electron-impact ion-pair formation from gas-phase Cr(CO)5 producing Cr(CO)4⁻ and CO⁺
functional: B2GP-PLYP-D3(BJ)//ωB97X-D3(BJ)
remark: not checked against measurements; spin-contaminated
0 K thermochemical limit for the reaction: 14.12 eV

pair of neutral Cl and I atoms in vacuum, lowest electronic state found, positive if the I end is positive
functional: scalar-relativistic r²SCAN
dipole moment μ at an interatomic distance of 0.25 Å: 4.02 D
dipole moment μ at an interatomic distance of 0.3 Å: -0.56 D
dipole moment μ at an interatomic distance of 0.35 Å: -3.62 D
dipole moment μ at an interatomic distance of 0.4 Å: -3.73 D
dipole moment μ at an interatomic distance of 0.45 Å: -3.67 D
dipole moment μ at an interatomic distance of 0.5 Å: -3.26 D

amorphous mixed oxide of indium, gallium and zinc in the atomic proportions 2:1:1, In atom (bonded to 6 O; 3.57 Å from the defect) at interstitial H (charge -1; as H on metal; nearest metals Zn at 1.7 Å, Zn at 1.7 Å, In at 2.5 Å, Ga at 3.0 Å and Zn at 3.2 Å)
functional: DFT (r2SCAN)
remark: such values missed their lab check, which had only other elements; a learned potential made the glass; usually not the lowest form at this charge
¹¹⁵In quadrupolar coupling constant C_Q: 128 MHz
electric-field-gradient (EFG) asymmetry η: 0.89

YPdGa2 (Cmcm, no. 63), r2SCAN structure, axes a < c < b
functional: r²SCAN + Boltzmann transport with a constant relaxation time
remark: this method missed its lab check on Hall coefficients for a constant mean free path
ordinary Hall coefficient R0 at 295 K in a weak field parallel to a (negative for electron-like carriers): 2.90 ×10⁻¹⁰ m³/C
weak-field ordinary Hall coefficient at 295 K with the magnetic field along the b axis: 6.87 ×10⁻¹⁰ m³/C
low-field ordinary Hall coeff. (295 K, B ∥ c, n-type negative): 4.68 ×10⁻¹⁰ m³/C
direction-averaged ordinary low-field Hall coefficient RH at 295 K (negative for electrons): 4.82 ×10⁻¹⁰ m³/C

gas-phase reaction Mo((CH3)3CN)2Cl2 → Mo((CH3)3CN)Cl2 + (CH3)3CN
functional: a collision-limit estimate on r²SCAN-D4//PBE0-D3(BJ) with Lindemann falloff
remark: not checked against measurements; a species has a lower, rearranged form
upper bound on the rate constant as log10(k/s⁻¹), 300 °C, 100 Pa N2: -18.0

4H-SiC (P63mc), B on Si's site next to interstitial F, 4H polytype, charge 0, Cs symmetry, local vibrational mode: the 3rd highest of 4, in a phonon gap
functional: RPBE at r²SCAN's lattice
remark: its lab check passed, but had no case like this; the structure may be metastable in r2SCAN
ω_harm: 702 1/cm

SiF4 adsorbed on Si-terminated ZrSi2(021) (axes c < a < b)
functional: rev-vdW-DF2
vibrational zero-point energy change accompanying adsorption: 0.01 eV
net adsorbate charge (Bader partitioning of the electron density): -0.08 e
ΔΦ (after minus before adsorption) at one adsorbate per 0.92 nm²: 0.02 eV
largest harmonic frequency of the adsorbed species: 980 1/cm

Ge(001)-(2×1) surface terminated with hydrogen except at the reaction site, band of the antisymmetric Ge-H stretch of GeH3 bonded to Ge (2 modes per cell) at the reacting site before the step GeH3* → GeH* + H2(g) (at the two atoms of one dimer (Ge-GeH3 and Ge-H)), 2.6 nm² cell
functional: r²SCAN+rVV10
remark: not checked against measurements; this method's intensities are noisy on Si and Ge, and weak ones by twofold or more
absolute IR intensity A per cell (E-field perpendicular to the surface): 4.4 km/mol

first transition state in the aqueous cleavage of the Si-N bond of SiF-NH at a corner of the cage Si4(NH)6, whose other corners bear H (a cluster model of silicon nitride) by H3PO4, 3 further explicit waters, etchant at 1 mol/L, associative path; at this point: Si-O forms
functional: B3LYP-D4/C-PCM
Si–N(leaving group) distance: 1.700 angstrom
unsigned wavenumber of the imaginary mode: 58 1/cm
forming Si–O bond distance: 2.609 angstrom
attack angle relative to the bond to the leaving group: 83 degrees

H transfer to the surface, SiH3OC(CH3)(CHC(CH3)(O))* → SiH2OC(CH3)(CHC(CH3)(O))* + H*, on Si-terminated CoSi2(111)
functional: harmonic transition-state theory on rev-vdW-DF2
remark: this method missed its lab check on barriers; the saddle is mainly another motion than the bond's breaking
log10 kb (s⁻¹ per site, unit coverages) at 300 °C: 0.8
log10 of the fraction of gas-phase collisions with the surface that lead to reaction at 300 °C: -0.1

bare MgO(100), surface Mg atom (bonded to 5 O, and to S of the adsorbate; 0.1 Å above the adsorbate-free surface's top heavy atom) beside reacted H2S (split into SH (on Mg) and H (on O)), coverage 0.71 per nm²
functional: PBEsol ΔSCF on r²SCAN+rVV10 geometries
remark: its lab check passed, but had no case like this; other products may be lower
Mg 2p3/2 chemical shift referenced to the substrate's own Mg 2p3/2 line: 0.54 eV

aqueous ligand substitution [MoO2(OH)2(H2O)] + C3H6O3 → [MoO2(C3H5O3)(OH)(H2O)] + H2O, ligand, in any protonation state: L-lactate
functional: r²SCAN-D4/SMD//B3LYP-D4 with no outer waters
remark: not checked against measurements, and ωB97M-V/SMD's mean absolute error on binding constants is 8.1 log units
log K at 25 °C: 1.9